Computed values

IrPd₂NiGe₂ in P4̄m2, tetragonal; GGA-PBEsol; B_0 193 GPa
HfTi₅C₃N₃ in P4mm, tetragonal; MS-B86bl; volume per atom 10.3 Å³ per atom